Simulation summary

Ru(hfac)2(CO)2 adsorbed on Ru(0001) precovered with 3.8 CO per nm² (1.59 nm² cell, hfac: hexafluoroacetylacetonate) was studied in rev-vdW-DF2, where its shortest ruthenium-ruthenium bond from adsorbate to surface equals 2.97 Å, its shortest C–Ru bond length between adsorbate and surface equals 2.05 Å, its shortest O–Ru bond length between adsorbate and surface equals 2.13 Å, its d<sub>max</sub>(Ru-C) within the adsorbate equals 2.16 Å, its d<sub>max</sub>(C-O) within the adsorbate equals 1.41 Å and its d<sub>max</sub>(Ru-O) within the adsorbate equals 2.23 Å.